With r²SCAN+rVV10, we obtain for the band of the Si-O stretch of OH bonded to Si (mixed with the motion of the slab's own bonds; bend of OH bonded to Si; 5 modes per cell) at the reacting site before the step O-Hf(C5H5)(OH)2* + H2O → O-Hf(OH)3* + CpH (earlier: HfCp(NMe2)3 binds at O-H and loses NMe2 as HNMe2, then H2O replaces the grafted group's NMe2 with OH, releasing HNMe2 (twice)) on α-cristobalite SiO₂(101) with a single-silanol density of 4.9 nm⁻² (1.6 nm² cell) (remark: such values missed their lab check in r2SCAN+rVV10) a lowest harmonic normal-mode frequency within the band of 894 cm^-1, an ω_harm (highest mode of the band) of 961 cm^-1, a harmonic vibrational wavenumber for light polarised along the surface normal of 942 cm^-1 and an ω_harm (E ∥ surface) of 928 cm^-1. With r²SCAN+rVV10, we obtain for the band of the bend of SiH bonded to Ge and two Si (2 modes per cell) at the reacting site after the step Ge2H6(g) → Ge2H5* + H* (at the two atoms of one dimer (bare Si and bare Ge)) on Si(001)-2×1 surface without adsorbates (2.4 nm² cell) (remark: the product may have lower forms) a lowest harmonic normal-mode frequency within the band of 603 cm^-1 and an ω_harm (highest mode of the band) of 625 cm^-1. With r²SCAN+rVV10, we obtain for the band of the symmetric N-C stretch of CH3 bonded to N (4 modes per cell) at the reacting site after the step Hf(NMe2)4 → Hf(NMe2)3* + NMe2* on bare ruthenium (0001) substrate (1.0 nm² cell) (remark: such values missed their lab check in r2SCAN+rVV10; the product may have lower forms) a lowest harmonic normal-mode frequency within the band of 918 cm^-1 and an ω_harm (highest mode of the band) of 960 cm^-1.